Simulation summary

We ran TASK on Hf2PtS5Se (P3m1) (+2% uniaxial strain along [1-100], other dimensions held) and found that its calculated smallest direct gap is 1.870 eV.
When GeSi$_{2}$C$_{2}$Sn (No. 119) is calculated with PET-OMat-S (machine-learned potential), the elastic constant C44 is 96.75 GPa, the Poisson's ratio (Hill average) is 0.237, the Vickers hardness (empirical estimate) is 10.84 GPa, the longitudinal speed of sound in a polycrystal is 6.593 km/s, the transverse speed of sound in a polycrystal is 3.870 km/s and the elastic Debye temperature is 510.3 K.
When NbW$_{2}$C$_{2}$N (No. 38) is calculated with optPBE-vdW, the density of states within about 0.2 eV of the Fermi level is 0.137 states/eV per atom.
We ran MACE-MPA-0 (machine-learned potential) on Cr5Pb (Cmmm) and found that its volume is 14.0 Å³/atom.
We ran PBEsol on CsCl-type FeV (ε$_{biax}$ = -2% in the (001) plane) (remark: doubtful) and found that its energy relative to the unstrained cell is 5.905 meV/atom.
We ran vdW-DF-cx on KCN (Pmmn) and found that its formation energy is -0.39 eV/atom. As measured, KCN (Fm-3m) has a formation enthalpy of -113 kJ/mol (298 K).
We ran GFN1-xTB (tight binding) on B7N5P2 (I-4m2) (at 10 GPa) and found that its volume is 7.3 Å³/atom.
We ran WC on LaNbSe$_{4}$ (No. 13) (remark: doubtful: it includes the strain energy of another functional's geometry) and found that its formation energy is -1.19 eV/atom.